PBE+D3 gives GaIn2As3 [I-4m2, tetragonal] ((001) in-plane biaxial strain of -1.5%) an E_strained − E_unstrained of 3.089 meV/atom and an average in-plane stress (tensile positive) of -1.244 GPa.

MACE-MPA-0 (machine-learned potential) predicts that Sn2GaY2As [Amm2, orthorhombic] (-1.6% [100] uniaxial strain) has an E_strained − E_unstrained of 1.619 meV/atom and a tension-positive uniaxial stress of -1.376 GPa.

MACE-MPA-0+D3(BJ) (machine-learned potential) gives LaLuO3 [P3m1] (+3% biaxial strain in the (0001) plane) an E_strained − E_unstrained of 18.02 meV/atom and an average in-plane stress (tensile positive) of 6.427 GPa.

PBE+D3(BJ) predicts that TiS2 [P-3m1, trigonal] ((0001) in-plane biaxial strain of +3%) has an E_strained − E_unstrained of 15.49 meV/atom and an average in-plane stress (tensile positive) of 4.687 GPa.

PBE predicts that Mg2ScSe3F [P-6m2, hexagonal] (under biaxial strain of +3% in the (0001) plane, other dimensions fixed) has an E_strained − E_unstrained of 18.27 meV/atom and an average in-plane stress (tensile positive) of 4.989 GPa.

PET-OMAD-S+D3(BJ) (machine-learned potential) predicts that AlBaSiH [P3m1, trigonal] ((10-10) in-plane biaxial strain of +3%) has an E_strained − E_unstrained of 10.34 meV/atom and an average in-plane stress (tensile positive) of 2.682 GPa.

PBE predicts that ordered In0.5Ga0.5P0.5Sb0.5 [Pmm2, orthorhombic] (under biaxial strain of -2.4% in the (001) plane, other dimensions fixed) has an E_strained − E_unstrained of 12.54 meV/atom and an average in-plane stress (tensile positive) of -3.071 GPa.

MACE-MPA-0 (machine-learned potential) predicts that K2NiF4-type Ca2SiO4 ((110) in-plane biaxial strain of +1%) has an E_strained − E_unstrained of 2.501 meV/atom and an average in-plane stress (tensile positive) of 3.584 GPa.

PET-OMat-S (machine-learned potential) gives In2NP [P3m1, trigonal] ((10-10) in-plane biaxial strain of +0.8%) an E_strained − E_unstrained of 1.087 meV/atom and an average in-plane stress (tensile positive) of 1.067 GPa.

PET-MAD-S 1.6 (machine-learned potential) predicts that TiTa3C4 [Pmmm, orthorhombic] (-1.5% [010] uniaxial strain) has an E_strained − E_unstrained of 5.044 meV/atom and a tension-positive uniaxial stress of -9.892 GPa.

optB88-vdW predicts that ordered Mg0.75Zn0.25O [R-3m, rhombohedral] ((10-10) in-plane biaxial strain of -1.5%) has an E_strained − E_unstrained of 4.552 meV/atom and an average in-plane stress (tensile positive) of -5.281 GPa.

MACE-MPA-0 (machine-learned potential) predicts that Cu2AgSb [P3m1, trigonal] (+0.75% [11-20] uniaxial strain) has an E_strained − E_unstrained of 0.089 meV/atom and a tension-positive uniaxial stress of 0.226 GPa.

SevenNet-0 (machine-learned potential) gives SrBaRu2O6 [Fm-3m] (-4.5% biaxial strain in the (001) plane) an E_strained − E_unstrained of 35.24 meV/atom and an average in-plane stress (tensile positive) of -11.01 GPa.

MACE-MPA-0 (machine-learned potential) predicts that InSb [Pmmn, orthorhombic] ((100) in-plane biaxial strain of +1%) has an E_strained − E_unstrained of 0.763 meV/atom and an average in-plane stress (tensile positive) of 0.422 GPa.

PET-OMat-S+D3(BJ) (machine-learned potential) predicts that As2Se3 [C2/m, monoclinic] ((100) in-plane biaxial strain of +2%) has an E_strained − E_unstrained of 5.197 meV/atom and an average in-plane stress (tensile positive) of 1.732 GPa.

GFN1-xTB (tight binding) gives ordered Sn0.1Si0.4Ge0.5 [Cm, monoclinic] (-0.75% [010] uniaxial strain) an E_strained − E_unstrained of 0.429 meV/atom and a tension-positive uniaxial stress of -0.752 GPa.

PET-OMat-S (machine-learned potential) predicts that NbFeBa2O6 [P4/mmm, tetragonal] ((001) in-plane biaxial strain of -3%) (remark: not the ground state) has an E_strained − E_unstrained of 24.70 meV/atom and an average in-plane stress (tensile positive) of -9.998 GPa.

PBEsol gives ordered In0.5Ga0.25Al0.25Sb [Pm, monoclinic] ((100) in-plane biaxial strain of +1.6%) an E_strained − E_unstrained of 3.090 meV/atom and an average in-plane stress (tensile positive) of 0.948 GPa.

r2SCAN gives Ti2ThO6 [C2/c, monoclinic] (-1% [010] uniaxial strain) an E_strained − E_unstrained of 0.687 meV/atom and a tension-positive uniaxial stress of -1.803 GPa.

LDA gives rhombohedral TiBaO3 ((0001) in-plane biaxial strain of +1.6%) an E_strained − E_unstrained of 7.119 meV/atom and an average in-plane stress (tensile positive) of 5.650 GPa.

LDA predicts that a freestanding sheet of MoS2 (uniaxial strain of +1.6% in the sheet plane, transverse to the shortest primitive vector) has an E_strained − E_unstrained of 2.800 meV/atom and a uniaxial stress as force per unit width (positive for tension) of 2.052 N/m.

PBEsol gives GeSi9 [Imm2] (+2.25% shear strain between [100] and [001]) an E_strained − E_unstrained of 2.388 meV/atom and a shear stress of 1.653 GPa.

AM05 gives VCoSi [F-43m] (+1% uniaxial strain along [001]) an E_strained − E_unstrained of 1.075 meV/atom and a tension-positive uniaxial stress of 2.679 GPa.

PET-OMAD-S (machine-learned potential) gives InAl2Ni [P2/m, monoclinic] ((001) in-plane biaxial strain of -1.2%) an E_strained − E_unstrained of 1.822 meV/atom and an average in-plane stress (tensile positive) of -1.489 GPa.

PBE gives ordered Hg0.5Zn0.5S0.5Te0.5 [R3m, rhombohedral] (+0.5% [11-20] uniaxial strain) an E_strained − E_unstrained of 0.029 meV/atom and a tension-positive uniaxial stress of 0.128 GPa.

GFN1-xTB (tight binding) gives Ni2CoSi6 [P-3m1, trigonal] (-2.4% [0001] uniaxial strain) an E_strained − E_unstrained of 3.665 meV/atom and a tension-positive uniaxial stress of -3.232 GPa.

PET-OMAD-S (machine-learned potential) predicts that HfO2 [P42/nmc] (+1.5% biaxial strain in the (001) plane) has an E_strained − E_unstrained of 8.418 meV/atom and an average in-plane stress (tensile positive) of 8.150 GPa.

PET-OMat-S (machine-learned potential) predicts that SnSi6C7 [R3m, rhombohedral] (+3% uniaxial deformation along [1-100], cell otherwise fixed) has an E_strained − E_unstrained of 12.45 meV/atom and a tension-positive uniaxial stress of 11.51 GPa.

PET-OMat-S+D3(BJ) (machine-learned potential) predicts that SnSSe [C2/m, monoclinic] (-2.25% [010] uniaxial strain) has an E_strained − E_unstrained of 3.867 meV/atom and a tension-positive uniaxial stress of -2.363 GPa.

PBEsol gives a sheet of HfZrSe10 (+1% biaxial strain in its plane) an E_strained − E_unstrained of 1.925 meV/atom and an average in-plane stress (tensile positive) of 0.839 N/m.

PET-OMAD-S (machine-learned potential) gives MgGeN2 [R3m] (+1% biaxial strain in the (0001) plane) an E_strained − E_unstrained of 2.491 meV/atom and an average in-plane stress (tensile positive) of 3.179 GPa.

PBE predicts that CsRbCd2F6 [Fm-3m] (+2% uniaxial strain along [111], other dimensions held) has an E_strained − E_unstrained of 1.277 meV/atom and a tension-positive uniaxial stress of 1.515 GPa.